DFT results

BaPdSn₂ (Cmcm)
functional: PET-MAD-S 1.6 (machine-learned potential)
lowest optical phonon at the zone centre (negative if imaginary): 37.30 cm⁻¹

Tl₂CdGeS₄ (I4̄2m)
functional: PBEsol
lowest optical phonon at the zone centre (negative if imaginary): 24.06 cm⁻¹